Calculated properties

Compound; Symmetry; Case; Method; Remark; Overall energy of reaction per atom etched [eV]
(001) SnF4; -; reaction Sn* + 4 F* + 4 Ga(NMe2)3(g) → Sn vacancy + Sn(NMe2)4(g) + 4 GaF(NMe2)2(g) at a top Sn atom (originally bonded to 6 F), 1.65 nm² surface cell; HSE06-D3(BJ)//r2SCAN+rVV10; r2SCAN+rVV10 missed its lab check on which materials etch; 3.34
bulk MgF2; P42/mnm; etch reaction MgF2(s) + Hdmae(g) → MgF(dmae)(g) + HF(g) (dmae = 2-dimethylaminoethoxide); HSE06-D3(BJ)//r2SCAN+rVV10; only r2SCAN+rVV10 has a lab check's verdict; 4.04
α-AlF3(01-12), six-coordinated site; -; reaction Al* + 3 F* + 3 HCOOH(g) → Al vacancy + Al(HCOO)3(g) + 3 HF(g) at a top Al atom (originally bonded to 6 F), 1.92 nm² surface cell; rev-vdW-DF2//r2SCAN+rVV10; r2SCAN+rVV10 missed its lab check on which materials etch; 4.83
bulk LaCl3 crystal; P63/m; etch reaction LaCl3(s) + HCOOH(g) → LaCl2(HCOO)(g) + HCl(g); RPBE//r2SCAN+rVV10; only r2SCAN+rVV10 has a lab check's verdict; 1.37
HfF4 (100) with one HfF4 unit added; -; reaction Hf* + 4 F* + 2 HI(g) → HfF2I2(g) + 2 HF(g) at the added Hf atom (originally bonded to 6 F), 1.52 nm² surface cell; r2SCAN+rVV10; this method missed its lab check on which materials etch; 2.76
fluorinated monoclinic HfO2(-111) surface at a F coverage of 18.3 nm⁻²; -; "reaction Hf* + 4 F* + Si(CH3)3(OCH3)(g) → Hf vacancy + HfF3(OCH3)(g) + SiF(CH3)3(g) at a top Hf atom (originally bonded to 6 F; already out on the surface, 6.3 Å from its lattice site), 1.31 nm² supercell with the surface rebuilt"; rev-vdW-DF2//r2SCAN+rVV10; "r2SCAN+rVV10 missed its lab check on which materials etch; the surface has many rebuilt forms, and lower ones may exist; the surface is metastable, as it has a lower form"; 1.85
bulk CdF2; Fm-3m; etch reaction CdF2(s) + 2 pyridine(g) → CdF2(py)2(g) (py = pyridine); ωB97M-V//r2SCAN+rVV10; only r2SCAN+rVV10 has a lab check's verdict; 1.34
bulk GaF3; R-3c; etch reaction GaF3(s) + 2 Hacnac(g) → GaF(acnac)2(g) + 2 HF(g) (acnac = 4-iminopent-2-en-2-olate); HSE06-D3(BJ)//r2SCAN+rVV10; only r2SCAN+rVV10 has a lab check's verdict; 1.35
β-ZrF4(100); -; reaction Zr* + 4 F* + N2H4(g) → Zr vacancy + ZrF4(N2H4)(g) at a top Zr atom (originally bonded to 6 F), 1.54 nm² cell; HSE06-D3(BJ)//r2SCAN+rVV10; not checked against measurements; 2.07
(-111) HfF4; -; reaction Hf* + 4 F* + HCl(g) → Hf vacancy + HfF3Cl(g) + HF(g) at a top Hf atom (originally bonded to 6 F), 1.78 nm² surface cell; HSE06-D3(BJ)//r2SCAN+rVV10; r2SCAN+rVV10 missed its lab check on which materials etch; 2.92
bulk ScF3 crystal; Pm-3m; etch reaction ScF3(s) + 2 CH3COOH(g) → ScF(CH3COO)2(g) + 2 HF(g); rev-vdW-DF2//r2SCAN+rVV10; only r2SCAN+rVV10 has a lab check's verdict; 2.78
bulk LaF3 crystal; P-3c1; etch reaction LaF3(s) + 2 CF3COOH(g) → LaF(CF3COO)2(g) + 2 HF(g); HSE06-D3(BJ)//r2SCAN+rVV10; only r2SCAN+rVV10 has a lab check's verdict; 3.96
bulk PdCl2 crystal; Pnnm; etch reaction PdCl2(s) + DME(g) → PdCl2(DME)(g) (DME = 1,2-dimethoxyethane); r2SCAN+rVV10; -; 0.94
Cl-terminated (-111) surface of monoclinic HfO2 with 9.2 Cl atoms per nm²; -; reaction Hf* + 4 Cl* + 3 CF3COOH(g) → Hf vacancy + HfCl(CF3COO)3(g) + 3 HCl(g) at a top Hf atom (originally bonded to 4 O and 3 Cl), 1.31 nm² surface cell; ωB97M-V//r2SCAN+rVV10; "r2SCAN+rVV10 missed its lab check on which materials etch; includes the strain of a crowded layer; may include a rearrangement of the surface"; 1.63